Simulation summary

* loss of one H atom from adsorbed RuO(OH) to the Ru(10-11) surface, leaving RuO2* and H*: harmonic transition-state theory on rev-vdW-DF2 (remark: this method missed its lab check on barriers) log10 of the forward rate constant in s⁻¹ at 200 °C 5.4, log10 of the forward rate constant in s⁻¹ at 300 °C 6.8, log10 of the forward rate constant in s⁻¹ at 400 °C 7.8, common logarithm of the rate constant of the back reaction in s⁻¹ per site, at 300 °C and unit coverages 2.9
* glassy Ta2O5, reaction Ta-O + H2O → Ta-OH + H-O of one molecule with one Ta-O bond, at one 1.92 Å bond picked for a low product, with the attacked Ta bonded to 6 O, and the leaving O to 2 Ta at an angle of 143° to the bond: PBE0-D3(BJ) on r2SCAN+rVV10 geometries (remark: barely checked against measurements; a learned potential made the glass; other bonds change too; probably about 0.2 eV too low, to judge by coupled cluster on molecules; the search is unsure in glasses with a metal; includes the molecule's move from another atom, where it may react more easily; the attacked bond doesn't fully break) activation energy E_a from the lowest-energy pre-reaction state at the bond 1.19 eV
* amorphous In-Ga oxide (In:Ga = 3:1), O atom (bonded to 4 In; 3.17 Å from the defect) at interstitial H (charge +1; as a hydroxyl; nearest metals In at 2.5 Å, In at 2.6 Å, In at 2.8 Å, In at 2.9 Å and In at 2.9 Å): DFT-r2SCAN (remark: such values missed their lab check; a learned potential made the glass) ¹⁷O quadrupole coupling constant (C_Q) -0.92 MHz, asymmetry η_Q of the quadrupole coupling tensor 0.57
* Mo3Si [Pm-3n], Si vacancy: DFT-r2SCAN ΔV_rel, 216-site supercell -4.2 Å³, shortest vacancy–Mo distance 2.70 Å
* gas-phase VCl4···Al(CH3)3 adduct formed prior to ligand exchange to V(CH3)Cl3 and Al(CH3)2Cl, doublet: ωB97X-D3(BJ) V–Cl distance (bond broken in the reaction) 2.16 Å, MBO(V–Cl) for the bond broken during the reaction 1.04, Al–C distance (bond broken in the reaction) 1.97 Å, MBO(Al–C) for the bond broken during the reaction 1.03, vanadium–carbon distance for the bond that the reaction forms 3.64 Å, V–C Mayer BO (bond made in the reaction) 0.03
* tetragonal ZrO2, substitutional Pt impurity at the Zr site, with the pure elements as reservoirs: DFT-HSE06 (remark: an unsure finite-size correction; a hybrid suits this metal reservoir poorly; not checked against measurements) E_form at the VBM (q = +6) 4.19 eV
* first intermediate in the aqueous cleavage of the Al-O bond of Al(OH)2(H2O)-OSi(OH)3 (a cluster model of a silicate of Al) by NH2OH (by its O), 3 further explicit waters, etchant at 1 mol/L, a path on which the metal first binds the new group; at this point: with the bond whole and a new group other than water on the metal: B3LYP-D4/C-PCM aluminum–oxygen separation along the bond to the leaving group 1.736 Å
* non-crystalline In2O3, O atom (bonded to 4 In at 2.14 to 2.36 Å), defect-free, quenched sample 1: DFT-r2SCAN (remark: such values missed their lab check; a learned potential made the glass) ¹⁷O quadrupole coupling constant (C_Q) -2.51 MHz, asymmetry η_Q of the quadrupole coupling tensor 0.55
* diamond cubic Si [Fd-3m], Cd on Si's site, charge 0, spin 1, about C3v symmetry, nucleus: Si with 4 Si at 2.33 to 2.36 Å, 4.71 Å from the atom with the most spin, mean of 3 alike: r2SCAN on HSE06 geometries (remark: the ground state is unsure; the isotropic part lacks core polarization) isotropic hyperfine interaction with the ²⁹Si nucleus -3.25 MHz, ²⁹Si anisotropic hyperfine parameter b (with A∥ = a + 2b) -1.11 MHz
* isolated Na adatom on an unsupported 1T-SnS2 monolayer: r2SCAN+rVV10 stable charge state at midgap Fermi level 1 e
* wurtzite AlN with B on 12.5% of the cation sites and Y on 12.5% of the cation sites, stress-free, one quasi-random Al36B6Y6N48 cell, single domain: DFT-HSE06 (remark: not checked against measurements) piezoelectric tensor component e33 1.66 C m⁻², piezoelectric tensor component e31 -0.63 C m⁻², piezoelectric tensor component e15 -0.43 C m⁻², piezoelectric stress constant e31,f of a clamped thin film -1.36 C m⁻²
* amorphous oxide with a metal composition of In:Ga:Zn = 1:1:4, O atom (bonded to 4 Zn at 1.92 to 2.07 Å), defect-free, quenched sample 4: HSE06 on r2SCAN geometries (remark: such values missed their lab check; a learned potential made the glass) ¹⁷O quadrupole coupling constant (C_Q) 1.30 MHz